DFT results

| compound | space group | case | theory | H interstitial migration energy E_m (machine learning interatomic potential) [eV] | ML-potential 3D percolation barrier for interstitial H migration [eV] |
|---|---|---|---|---|---|
| LaMg₂Ni | Cmcm | ion: H, by: interstitial | the learned potential PET-MAD (on structures that it relaxed and DFT didn't) | 0.29 | 0.51 |
| D03 LaMg₃ | - | ion: H, by: interstitial | the learned potential PET-MAD (on structures that it relaxed and DFT didn't) | 0.34 | 0.34 |